First-principles data

Within PET-MAD-S 1.6 (machine-learned potential), Cu₆TaTi₂ (P6/mmm) (remark: without LO-TO splitting) is found to have a highest zone-center phonon frequency of 275 cm⁻¹.
Within HSE12s, Rh₂Sb (P6₃/mmc) is found to have a computed band gap of 0.0 eV.
Within r²SCAN+rVV10, Hf₂InS (R3m) (fixed Ti₂InS cell) is found to have a density of states within about 0.2 eV of the Fermi level of 0.392 states/eV per atom and a mean Fermi velocity of 5.080 10⁵ m/s.
AgPdSn2 (P4/mmm) was studied in hybrid DFT (HSE06), where its density of states within about 0.2 eV of the Fermi level equals 0.369 states/eV per atom, its mean Fermi velocity equals 7.566 10⁵ m/s, its elastic constant C11 equals 91.12 GPa, its elastic constant C12 equals 61.91 GPa, its elastic constant C13 equals 66.19 GPa and its elastic constant C33 equals 94.76 GPa.
Within DFT (r2SCAN), AsNi₅Si (P4/mmm) (fixed Ni₅GaAs cell) is found to have a mean distance to the nearest neighbour of 2.391 Å and a mean distance from the Si site to its 12 nearest neighbours of 2.486 Å.
Within DFT (LDA), Ni₅Ti (Cmmm) is found to have a density of states within about 0.2 eV of the Fermi level of 0.982 states/eV per atom.
Within vdW-DF, STa₆Te₃ (Amm2) (-2% strain applied along the [010] axis) is found to have a density of states within about 0.2 eV of the Fermi level of 0.584 states/eV per atom.
Al₂CuIr (Cmme) was studied in r²SCAN+SOC, where its volume equals 13 Å³ per atom.
Within SevenNet-0 (machine-learned potential), As₆Ba₃N₈O₆ (P-3) is found to have an elastic constant C44 of 23.80 GPa, a highest zone-centre vibration of the computed cell of 870.0 cm⁻¹, a Poisson's ratio (Hill average) of 0.296, a longitudinal speed of sound in a polycrystal of 4.336 km/s, a transverse speed of sound in a polycrystal of 2.334 km/s and an elastic Debye temperature of 309.7 K.
Within hybrid DFT (HSE06), AlCdCuS₃ (Cm) (+2% equibiaxial strain in (001)) is found to have a lowest optical phonon at the zone centre (negative if imaginary) of 64.23 cm⁻¹.
Within MACE-MPA-0 (machine-learned potential), CdPb₂S₃ (Immm) is found to have a bulk modulus of 52 GPa.
Ba2HfZrO6 (P4/mmm) (-0.8% biaxial strain in the (001) plane) was studied in DFT (r2SCAN), where its energy relative to the unstrained cell equals 2.471 meV/atom and its mean in-plane stress, positive in tension equals -3.149 GPa.
Ba₂CrO₄ (I4/mmm) was studied in PBEsol+SOC, where its density of states within about 0.2 eV of the Fermi level equals 0.441 states/eV per atom, its largest spin moment on one atom equals 1.842 μB and its largest orbital moment on one atom, in size equals 0.035 μB.
Within r²SCAN+rVV10, Ru₃Ti₅ (P4/mmm) is found to have a formation energy of -0.6 eV per atom.
Within r²SCAN+D3(BJ)-ATM, BaBeO₄Sn (Cm) is found to have a mean electronic relative permittivity of 3.225 and a long-wavelength refractive index (mean over directions) of 1.796.
Within rVV10, Mo₃S₄Se₂TaTe₂ (P3m1) is found to have a density of 6.549 g/cm³, a mean distance to the nearest neighbour of 2.571 Å, a lattice constant a of 3.370 Å, a lattice constant c of 26.04 Å and a mean distance from the Ta site to its 6 nearest neighbours of 2.502 Å.